diamond cubic Si(001) surface, 5.4 Å film with H-terminated surfaces by HSE06@PBE => computed minimum direct energy gap 2.738 eV; vs lab value: bulk Si (diamond, Fd-3m): smallest direct gap 3.4 eV (approximate)